Computed values

According to GGA-PBE, Al4In3P3As4 (space group R3m) (+1.6% isotropic strain within the (0001) plane) has a hole mass (harmonic mean over directions) of 0.228 m_e.